DFT results

| Formula | Space group | System | Theory | Median free path (heat carriers) [nm] | Median speed (heat carriers) [km/s] | Median lifetime (heat carriers) [ps] |
|---|---|---|---|---|---|---|
| Ga4SiO8 | C2/m | 600 K | r2SCAN | 15 | 3.6 | 3.9 |